DFT results

When a neutral N interstitial in β-Ge3N4 (space group P63/m) (28-atom cell) is calculated with GGA-PBEsol, the computed largest energy gap near the Fermi level is 0.432 eV and the computed ε(lowest unoccupied) − ε(highest occupied) is 0.344 eV. When ordered Hf0.5Zr0.5GeO4 (space group I-4, no. 82) is calculated with r²SCAN, the computed largest energy gap near the Fermi level is 4.496 eV and the computed ε(lowest unoccupied) − ε(highest occupied) is 4.496 eV.